{"compound": "non-crystalline InGaZnO4 formed by cooling at 3 kelvin per picosecond", "system": "In atom (bonded to 5 O; to 6 O without the defect; 2.57 Å from the defect) at an O vacancy holding two H (charge +2; as one H on metal and a hydroxyl; the missing O was bonded to 1 In, 1 Ga and 2 Zn; nearest metals Ga at 1.9 Å, Zn at 2.1 Å, Zn at 2.5 Å, In at 2.6 Å and Ga at 3.5 Å)", "method": "DFT-r2SCAN", "remark": "such values missed their lab check, which had only other elements; a learned potential made the glass; includes a lasting rearrangement of the glass", "quadrupole coupling constant C_Q of ¹¹⁵In [MHz]": -436, "η_Q": 0.51}